[r2SCAN (on a learned potential's structures, which DFT didn't relax again where its forces were small, with any size correction from that potential's own relaxations)] witherite (BaCO₃): Em (Cu_i, lowest-barrier path) = 0.581 eV
[r2SCAN (on a learned potential's structures, which DFT didn't relax again where its forces were small, with any size correction from that potential's own relaxations)] orthorhombic CaSnO₃: Em (Cu_i, lowest-barrier path) = 0.555 eV
[r2SCAN (on a learned potential's structures, which DFT didn't relax again where its forces were small, with any size correction from that potential's own relaxations)] pseudobrookite Ga₂TiO₅, ion: Cu, by: interstitial, directions: 1 (remark: here with no correction for the supercell's size): Em (Cu_i, lowest-barrier path) = 1.077 eV
[r2SCAN (on a learned potential's structures, which DFT didn't relax again where its forces were small, with any size correction from that potential's own relaxations)] In₂(CN₂)₃ [R3̄c]: Em (Cu_i, lowest-barrier path) = 1.208 eV
[r2SCAN (on a learned potential's structures, which DFT didn't relax again where its forces were small, with any size correction from that potential's own relaxations)] silicocarnotite-type Ca₃Y₂Si₃O₁₂, ion: Cu, by: interstitial, directions: 1: Em (Cu_i, lowest-barrier path) = 1.53 eV
[r2SCAN (on a learned potential's structures, which DFT didn't relax again where its forces were small, with any size correction from that potential's own relaxations)] In₃SiCN₃ [Pm], ion: Cu, by: interstitial, directions: 1: Em (Cu_i, lowest-barrier path) = 0.769 eV